## Hf₆NiSe₂(101̄0) surface (space group No. 189), 19.0 Å thick film
PBEsol results
N(E) within ~0.2 eV of EF: 0.793 states/eV per atom

## ScMoC₂(112̄0) surface (space group No. 194), 4.7 Å thick film
r2SCAN results
N(E) within ~0.2 eV of EF: 0.506 states/eV per atom

## CrRh₃(1 0 0) surface (space group No. 139), 3.7 Å thick film
r2SCAN results
remark: doubtful
N(E) within ~0.2 eV of EF: 1.163 states/eV per atom
spin polarization P close to the Fermi level: 64.61 %
maximum spin magnetic moment on a single atom: 2.718 μB

## TiRh₂Al (space group No. 139)
HSE06 results
N(E) within ~0.2 eV of EF: 0.234 states/eV per atom
average Fermi velocity: 7.119 10⁵ m/s

## Ti₂ZnN, slab cut parallel to the (101̄0) plane, thickness ≈ 13 Å, Hf substituted for the outermost Ti
optPBE-vdW results
N(E) within ~0.2 eV of EF: 0.586 states/eV per atom

## Sc₂NiAg(1 1 0) surface (space group No. 123), 6.7 Å thick film
r2SCAN results
N(E) within ~0.2 eV of EF: 0.725 states/eV per atom

## Zr₃Nb₂N₅ (space group No. 12)
HSE12 results
N(E) within ~0.2 eV of EF: 0.233 states/eV per atom

## AgCu₄(0 0 1) surface (space group No. 12), 4.1 Å thick film
rev-vdW-DF2 results
N(E) within ~0.2 eV of EF: 0.302 states/eV per atom

## RuB₂(1 1 0) surface (space group No. 59), 4.9 Å thick film
MS0 results
N(E) within ~0.2 eV of EF: 0.357 states/eV per atom

## Ti₂Ni, slab cut parallel to the (101) plane, film thickness ~14 Å, {310}-oriented with respect to the parent cubic axes, Nb in place of the outermost Ti
LDA results
N(E) within ~0.2 eV of EF: 0.922 states/eV per atom

## HfInSe₂(112̄0) surface (space group No. 160), 3.6 Å thick film
MS0 results
N(E) within ~0.2 eV of EF: 0.397 states/eV per atom

## YZr3 (space group P63/mmc)
mBEEF results
N(E) within ~0.2 eV of EF: 0.828 states/eV per atom